Co4Ga3Ge (P4/mmm, no. 123) was studied in r2SCAN, where its volume per atom equals 12 Å3/atom.